Calculated properties

r²SCAN+U ΔSCF, scaled to measurement predicts that calcium silicon nitride (No. 122) has an estimated lowest Eu²⁺ 4f→5d absorption energy of 2.25 eV.